{"compound": "(11-20)-oriented CdZnSeS surface", "space_group": "No. 156", "system": "CdZnSeS-terminated, with CdZnSeS beneath", "method": "r2SCAN", "tensile surface stress averaged over directions [N/m]": 0.3}
{"compound": "wolframite-type ScNbO4", "space_group": "No. 13", "system": "Nb-on-Sc antisite", "method": "DD-RSH-CAM", "zero phonon line (hole capture at charge +1) [eV]": 4.24, "relaxation energy (hole capture at charge +1) [eV]": 0.97, "mean phonon energy (hole capture at charge +1) [meV]": 90, "lower bound on the Huang Rhys factor (hole capture at charge +1)": 10.8, "classical barrier to nonradiative capture (hole capture at charge +1) [eV]": 2.73, "emission peak if radiative (hole capture at charge +1) [eV]": 3.26}
{"compound": "MgBe2Te3", "space_group": "No. 9", "system": "missing Be atom, 4a site at x = 0.5, y = 0.24, z = 0.99, growth conditions giving the lowest defect formation energy", "method": "r2SCAN+rVV10 with HSE06 band edges", "remark": "further charges may be stable", "formation energy with Fermi level in mid gap [eV]": 0.61}
{"compound": "K2PtCl4", "space_group": "No. 123", "system": "K diffusion via vacancies, ion charge: 1, path: the easiest", "method": "r2SCAN+rVV10 on a learned potential's paths", "migration barrier [eV]": 0.58}
{"compound": "(01-12)-oriented ZnIrF6 surface", "space_group": "No. 148", "system": "F-terminated, with 2 F beneath, from the bulk band edges", "method": "r2SCAN", "electron affinity [eV]": 7.19}
{"compound": "K4B10O15(OH)4", "space_group": "No. 15", "system": "missing K atom, Wyckoff site 8f, x = 0.22, y = 0.39, z = 0.35", "method": "r2SCAN with HSE06 band edges", "remark": "further charges may be stable", "emission width at 300 K (electron capture at charge 0) [eV]": 1.29}
{"compound": "ZrMo2O8", "space_group": "No. 12", "system": "Mo-on-Zr antisite", "method": "r2SCAN+rVV10 with HSE06 band edges", "zero phonon line (hole capture at charge +1) [eV]": 2.55, "relaxation energy (hole capture at charge +1) [eV]": 0.60, "mean phonon energy (hole capture at charge +1) [meV]": 106, "lower bound on the Huang Rhys factor (hole capture at charge +1)": 5.6, "classical barrier to nonradiative capture (hole capture at charge +1) [eV]": 1.58, "emission peak if radiative (hole capture at charge +1) [eV]": 1.95}
{"compound": "(101)-oriented Ba4LaO5 surface", "space_group": "No. 79", "system": "Ba-terminated, with O, Ba, O and La beneath and, on the other side, O-terminated, with Ba and O beneath", "method": "r2SCAN", "mean surface energy [J/m²]": 0.50, "mean tensile surface stress averaged over directions [N/m]": 0.2}
{"compound": "GaSb-I", "system": "missing Ga atom", "method": "r2SCAN+rVV10 with HSE06 band edges", "remark": "further charges may be stable", "transition level above valence band (+1/-2) [eV]": 0.08, "transition level below conduction band (+1/-2) [eV]": 0.80, "transition level above valence band (-2/-3) [eV]": 0.14, "transition level below conduction band (-2/-3) [eV]": 0.73}
{"compound": "4H-SiC", "space_group": "No. 186", "system": "Cl incorporated on the C sublattice adjacent to H at an interstitial site", "method": "HSE06", "net spin moment (charge +2) [μB]": 0, "net spin moment (charge +1) [μB]": 1, "net spin moment (charge 0) [μB]": 0, "net spin moment (charge -1) [μB]": 1}
{"compound": "CuGePSe", "space_group": "R3m", "system": "(01-12) surface, ending in PSe over CuGe", "method": "r2SCAN", "work function [eV]": 5.95}
{"compound": "(010)-oriented CrRu6Al5 surface", "space_group": "No. 65", "system": "Ru2Al2-terminated, with CrRu2Al beneath", "method": "r2SCAN", "tensile surface stress averaged over directions [N/m]": 2.3}
{"compound": "Ag2HgGeS4", "space_group": "I-42m", "system": "neutral S vacancy, S-rich", "method": "r2SCAN", "formation energy [eV]": 1.64}
{"compound": "tetragonal PbTiO3", "space_group": "P4mm", "system": "(110) surface, ending in half a plane of O over PbTiO", "method": "r2SCAN", "tensile surface stress averaged over directions [N/m]": -0.9}
{"compound": "Sr4As2O", "space_group": "No. 139", "system": "F incorporated on the O sublattice", "method": "r2SCAN+rVV10 with HSE06 band edges", "transition level below conduction band (+1/0) [eV]": 0.01}
{"compound": "Zr(PO4)F", "space_group": "No. 15", "system": "S incorporated on the F sublattice", "method": "DD-RSH-CAM", "remark": "further charges may be stable", "transition level above valence band (+3/+2) [eV]": 3.08, "transition level below conduction band (+3/+2) [eV]": 5.60, "transition level above valence band (+2/+1) [eV]": 3.08, "transition level below conduction band (+2/+1) [eV]": 5.60, "transition level above valence band (+1/0) [eV]": 3.33, "transition level below conduction band (+1/0) [eV]": 5.35}
{"compound": "(001)-oriented Cu2FeSiSe4 surface", "space_group": "No. 121", "system": "terminated by a half layer of Cu, with 2 Se beneath", "method": "r2SCAN", "theoretical gap at face [eV]": 0.76}
{"compound": "AgCuHgSiSe4", "space_group": "No. 82", "method": "r2SCAN", "formation energy [eV per atom]": -0.33}
{"compound": "thiospinel Ni2CoS4", "space_group": "No. 227", "system": "neutral missing Ni atom, in the nickel-rich limit", "method": "r2SCAN", "formation energy [eV]": 2.92}
{"compound": "(101)-oriented LaScGe surface", "space_group": "No. 139", "system": "terminated by a half layer of Sc, with La beneath", "method": "r2SCAN", "surface energy [J/m²]": 1.26}
{"compound": "beta-Ga2O3", "space_group": "No. 12", "system": "C incorporated on the O sublattice adjacent to Ge incorporated on the Ga sublattice", "method": "HSE06", "remark": "the host may rearrange around C_O–Ge_Ga(+7); C_O–Ge_Ga(+7) may not be converged; C_O(+5) may not be converged", "binding energy (positive if they attract) (Fermi level at the host's own trapped hole's level) [eV]": -0.59}
{"compound": "(10-10)-oriented Cu2InGaO4 surface", "space_group": "No. 164", "system": "CuO2-terminated, with InGa beneath, from the bulk band edges", "method": "HSE06", "electron affinity [eV]": 3.92}
{"compound": "(011)-oriented Li3AuS2 surface", "space_group": "No. 72", "system": "terminated by a half layer of Li, with S beneath, from the bulk band edges", "method": "HSE06", "ionization energy [eV]": 5.53}
{"compound": "BaGa(BO3)F2", "space_group": "No. 176", "system": "missing Ba atom", "method": "r2SCAN with HSE06 band edges", "unpaired electrons (charge -1)": 1, "unpaired electrons (charge -2)": 0.00}